Calculated properties

According to LAK on r2SCAN geometries, an O atom (bonded to 2 Ga and 1 Zn at 1.84 to 1.93 Å) in amorphous InGaZnO$_{4}$ with a low mass density of 5.24 g cm⁻³ (defect-free, melt-quenched sample 5) (remark: such values missed their lab check; a learned potential made the glass) has a ¹⁷O C_Q of 5.10 MHz.